{"compound": "C14H30N8O4Pt", "space_group": "P-1, no. 2", "method": "r²SCAN+rVV10", "average volume per atom [Å3/atom]": 7.9}
{"compound": "SrGa", "space_group": "P-1, no. 2", "method": "r²SCAN", "bare intraband plasma frequency ħω_p [eV]": 2.43, "minimum principal-axis bare plasma energy ħω_p,min [eV]": 2.10, "lowest bulk plasmon energy [eV]": 11.27, "−ε′/ε″ (633 nm)": 0.04, "fraction of incident sunlight absorbed by an opaque specimen [%]": 48, "VLT (10 nm film) [%]": 28}
{"compound": "ScMg2CBi", "space_group": "P4/mmm, no. 123", "method": "r²SCAN", "occupation n_3d per Sc atom": 1.9, "EF-referenced center of mass of the occupied Sc 3d partial DOS [eV]": -2.59, "occupation n_2p per C atom": 4.1, "EF-referenced center of mass of the occupied C 2p partial DOS [eV]": -2.31, "occupation n_6s per Bi atom": 1.8, "EF-referenced center of mass of the occupied Bi 6s partial DOS [eV]": -11.41}
{"compound": "Ta2Te2Se", "space_group": "C2/m, no. 12", "method": "r²SCAN+rVV10", "main component Vzz of the EFG tensor at Se [×10²¹ V/m²]": -9.51, "selenium electric field gradient (EFG) asymmetry parameter": 0.67}
{"compound": "CaCo4As2", "space_group": "P4_2/mnm, no. 136", "method": "r²SCAN", "magnetisation μ0M [T]": 0.76, "spin polarization P at the Fermi energy [%]": -39}
{"compound": "Dy2Mo3Si4", "space_group": "P21/c", "method": "r²SCAN", "occupation n_5d per Dy atom": 2.4, "EF-referenced center of mass of the occupied Dy 5d partial DOS [eV]": -3.02, "occupation n_4d per Mo atom": 5.4, "EF-referenced center of mass of the occupied Mo 4d partial DOS [eV]": -2.60, "occupation n_3p per Si atom": 2.7, "EF-referenced center of mass of the occupied Si 3p partial DOS [eV]": -3.58}
{"compound": "CaMg2Pd3", "space_group": "P4/mmm, no. 123", "method": "r²SCAN", "remark": "metallic, and in good metals electrons carry most of the heat", "K/G": 4.09, "longitudinal wave velocity [km s⁻¹]": 4.17, "transverse speed of sound [km s⁻¹]": 1.79, "average sound velocity [km s⁻¹]": 2.02, "Debye temperature θD [K]": 232, "κL,min [W m⁻¹ K⁻¹]": 0.64}
{"compound": "C13H8BrClFNO", "space_group": "P-1, no. 2", "method": "r²SCAN+rVV10", "C24 [GPa]": 1.8, "C25 [GPa]": 0.8, "C26 [GPa]": -3.3, "C34 [GPa]": -3.7, "C35 [GPa]": 5.6, "C36 [GPa]": -1.1}
{"compound": "Hf5FeRu4", "space_group": "P4/mmm, no. 123", "system": "99Ru Mössbauer spectroscopy", "method": "r²SCAN", "⟨δ⟩ relative to Ru metal [mm/s]": -0.08}
{"compound": "Y2MgGeC", "space_group": "P4/mmm, no. 123", "method": "r²SCAN", "average interband contribution to Im(ε) in the 800–2500 nm range": 16}
{"compound": "Rb2HgPb", "space_group": "Cmcm, no. 63", "method": "r²SCAN", "electron effective mass along a [m_e]": 0.42, "electron effective mass along [001] [m_e]": 0.78, "me* along b [m_e]": 0.90}
{"compound": "C19H11Cl2F3N4O", "space_group": "Cc, no. 9", "method": "r²SCAN+rVV10", "mean atoms-in-molecules (AIM) charge on C [e]": 0.34, "mean atoms-in-molecules (AIM) charge on H [e]": 0.12, "mean atoms-in-molecules (AIM) charge on O [e]": -1.24, "mean atoms-in-molecules (AIM) charge on N [e]": -1.04, "mean atoms-in-molecules (AIM) charge on Cl [e]": -0.18, "mean atoms-in-molecules (AIM) charge on F [e]": -0.68}
{"compound": "Ni14GaSn", "space_group": "P4/mmm, no. 123", "method": "r²SCAN", "incompressibility [GPa]": 202}
{"compound": "Cr2Se2IBr", "space_group": "Pmm2", "method": "r²SCAN+rVV10", "magnitude of CQ(Br) [MHz]": 156, "highest Br NQR frequency [MHz]": 79.0}
{"compound": "YSnOS2", "space_group": "P4/nmm, no. 129", "method": "HSE", "calculated bandgap [eV]": 0.00}
{"compound": "K2Cd2Te2Se", "space_group": "C2/m, no. 12", "method": "r²SCAN+rVV10", "main component Vzz of the EFG tensor at K [×10²¹ V/m²]": 2.37, "potassium electric field gradient (EFG) asymmetry parameter": 0.09, "magnitude of CQ(K) [MHz]": 3.45, "highest K NQR frequency [MHz]": 1.73, "main component Vzz of the EFG tensor at Cd [×10²¹ V/m²]": 3.14, "cadmium electric field gradient (EFG) asymmetry parameter": 0.99}
{"compound": "KIr2GeP", "space_group": "I4mm, no. 107", "method": "HSE", "calculated bandgap [eV]": 0.00}
{"compound": "HfTi3Ni2", "space_group": "Cmcm", "method": "r²SCAN", "resistivity–mean free path product along the worst axis [×10⁻¹⁶ Ω m²]": 23.4, "spin polarisation of the current [%]": -11}
{"compound": "CaTiPt2Al", "space_group": "I-4m2", "method": "r²SCAN", "optical absorption per unit volume of a small spherical particle in water between 400 and 700 nm [μm²/μm³]": 16, "optical absorption per unit volume of a small spherical particle in water between 700 and 1350 nm [μm²/μm³]": 6.9}
{"compound": "Mn3Fe", "space_group": "Immm, no. 71", "method": "r²SCAN", "remark": "metallic, and in good metals electrons carry most of the heat", "K/G": 1.19, "longitudinal wave velocity [km s⁻¹]": 5.15, "transverse speed of sound [km s⁻¹]": 3.24, "average sound velocity [km s⁻¹]": 3.57, "Debye temperature θD [K]": 457, "κL,min [W m⁻¹ K⁻¹]": 1.2}
{"compound": "Mg2FeCuGa4", "space_group": "Amm2, no. 38", "method": "r²SCAN", "average volume per atom [Å3/atom]": 16.0}
{"compound": "C8H23AgN2O5", "space_group": "P-1", "method": "r²SCAN+SOC", "spin splitting ΔEVB [meV]": 0.00, "linear spin-splitting coefficient for holes [eV Å]": 0.00, "energy separation of the spin-split conduction bands [meV]": 0.00, "spin-splitting parameter α of the conduction band [eV Å]": 0.00}
{"compound": "MnRhPdGe", "space_group": "I-4m2", "method": "r²SCAN", "main component Vzz of the EFG tensor at Pd [×10²¹ V/m²]": -2.45, "palladium electric field gradient (EFG) asymmetry parameter": 0.31, "magnitude of CQ(Pd) [MHz]": 39.1, "highest Pd NQR frequency [MHz]": 11.5, "main component Vzz of the EFG tensor at Ge [×10²¹ V/m²]": 0.83, "germanium electric field gradient (EFG) asymmetry parameter": 0.00}
{"compound": "SrIn2Al2", "space_group": "I4/mmm, no. 139", "method": "r²SCAN", "formation enthalpy [eV/atom]": -0.32}
{"compound": "FrEuO2", "space_group": "P6_3/mmc, no. 194", "method": "HSE", "calculated Eg (direct) [eV]": 3.30}
{"compound": "SrY12Ni6", "space_group": "Im-3, no. 204", "method": "r²SCAN", "average volume per atom [Å3/atom]": 26.2}
{"compound": "Lu6RuO12", "space_group": "R-3, no. 148", "method": "r²SCAN", "calculated band gap in the semiconducting spin channel [eV]": 1.39}
{"compound": "K2Pt(CN)4", "space_group": "Pccn, no. 56", "method": "r²SCAN shifted to the HSE06 gap", "index of refraction along a at a wavelength of 589 nm": 1.79, "nb(589 nm)": 1.80, "refractive index nc at 589 nm": 1.75}
{"compound": "Sr3CaTe4", "space_group": "Cmmm", "method": "r²SCAN+rVV10", "occupation n_5s per Te atom": 1.8, "occupied Te 5s band centre relative to the VBM [eV]": -9.81, "occupation n_5p per Te atom": 5.4, "occupied Te 5p band centre relative to the VBM [eV]": -1.38}
{"compound": "Ca5CrN5", "space_group": "C2/m, no. 12", "method": "r²SCAN", "mean atoms-in-molecules (AIM) charge on Ca [e]": 1.42, "mean atoms-in-molecules (AIM) charge on Cr [e]": 1.71, "mean atoms-in-molecules (AIM) charge on N [e]": -1.68}
{"compound": "FeNi2Au", "space_group": "Pmmm", "method": "r²SCAN", "formation enthalpy [eV/atom]": -0.01}
{"compound": "Fr2TaSCl5", "space_group": "I4mm, no. 107", "method": "r²SCAN+rVV10", "in-plane (ab) electron effective mass [m_e]": 1.6, "electron effective mass along [001] [m_e]": 11}